Computed values

- Mn6In2CN in P4/mmm, -1.5% biaxial strain in the (001) plane: DFT-PBEsol relative change in the (001) interplanar spacing 0.907 %
- Ni2Ir3Fe in P3m1, no. 156: PET-OMat-S (machine-learned potential) shear modulus (VRH average) 119.8 GPa, aggregate Young's modulus Y (VRH) 312.9 GPa, elastic stiffness c11 474.8 GPa, elastic stiffness c12 176.6 GPa, elastic stiffness c13 172.7 GPa, elastic stiffness c33 436.5 GPa
- Hg2Mn4Se5Te in P3m1: DFT (LDA) magnetic moment 1.7 Bohr magnetons per atom
- GaIn2ScO6 in R3, no. 146, -1% uniaxial strain along [1-100]: SevenNet-l3i5+D3(BJ) (machine-learned potential) strain energy per atom 0.723 meV/atom, applied uniaxial stress (σ > 0 for tension) -1.935 GPa
- Ti4SeS7, sheet: HSEsol ionization energy 5.8 eV
- VTaO4 in Cmmm, no. 65: DFT-PBEsol magnetic moment 0.3 Bohr magnetons per atom
- ZnCdO2 in Cm, no. 8, P1 order with 54% unlike pairs: DFT (r2SCAN) ΔH_f -1.4 eV atom⁻¹
- thortveitite (Sc2Si2O7) in C2/m, -1% biaxial strain in the (001) plane: DFT-PBEsol strain energy per atom 1.879 meV/atom, half-trace of the in-plane stress tensor (compression negative) -2.394 GPa